Computed values

DFT (PBE) run on HfSi₂O₆ [C222], +1% uniaxial strain along [010] finished: maximum first-shell Hf–neighbour separation r_max = 1.949 Å, mean transverse normal strain = -0.344 %
r2SCAN meta-GGA run on Hf6CN5 [C2/m], +0.8% uniaxial strain along [100] finished: maximum first-shell Hf–neighbour separation r_max = 2.328 Å, mean transverse normal strain = -0.147 %
DFT (PBEsol) run on ordered Hf₀.₅Zr₀.₅O₂ [Cmmm] finished: maximum first-shell Hf–neighbour separation r_max = 2.082 Å
DFT (PBEsol) run on HfSiO₄ [P2₁], -1% biaxial strain in the (001) plane finished: maximum first-shell Hf–neighbour separation r_max = 1.947 Å, relative change in the (001) interplanar spacing = -0.016 %
DFT (PBEsol) run on ordered Hf₀.₂₅Zr₀.₂₅Ti₀.₅GeSi [C2], -1.2% uniaxial strain along [100] finished: maximum first-shell Hf–neighbour separation r_max = 2.891 Å, mean transverse normal strain = 0.242 %
DFT (PBE) run on ordered Zr₀.₅Hf₀.₅Cu [Pmma], at 8 GPa finished: maximum first-shell Hf–neighbour separation r_max = 3.235 Å, volumetric strain = -5.690 %
DFT (PBEsol) run on HfSnO₄ [Cmmm], -0.5% biaxial strain in the (001) plane finished: maximum first-shell Hf–neighbour separation r_max = 2.083 Å, relative change in the (001) interplanar spacing = 0.340 %
DFT (PBEsol) run on HfZr₂NbO₈ [Pmm2], +2% biaxial strain in the (001) plane finished: maximum first-shell Hf–neighbour separation r_max = 2.083 Å, relative change in the (001) interplanar spacing = -0.826 %
DFT (PBE) run on ordered Hf₀.₂₅Zr₀.₇₅O₂ [Amm2], +0.75% uniaxial strain along [010] finished: maximum first-shell Hf–neighbour separation r_max = 2.080 Å, mean transverse normal strain = -0.260 %
PBE+D3(BJ) run on HfSnS₂Se₂ [P2/m], +1% biaxial strain in the (100) plane finished: maximum first-shell Hf–neighbour separation r_max = 2.728 Å, relative change in the (100) interplanar spacing = -0.901 %
DFT (PBEsol) run on Hf3ZrO8 [Amm2], -0.75% biaxial strain in the (010) plane finished: maximum first-shell Hf–neighbour separation r_max = 2.067 Å, relative change in the (010) interplanar spacing = 0.600 %
DFT-LDA run on Hf₄SO₇ [P1], -2% uniaxial strain along [010] finished: maximum first-shell Hf–neighbour separation r_max = 2.410 Å, mean transverse normal strain = 0.690 %
DFT (PBEsol) run on HfTaMoSi₆ [P2], +3.6% biaxial strain in the (100) plane finished: maximum first-shell Hf–neighbour separation r_max = 2.889 Å, relative change in the (100) interplanar spacing = -1.461 %
DFT (PBE) run on Hf₅Zr₂N₇ [C2/m], +1% biaxial strain in the (010) plane finished: maximum first-shell Hf–neighbour separation r_max = 2.320 Å, relative change in the (010) interplanar spacing = -0.673 %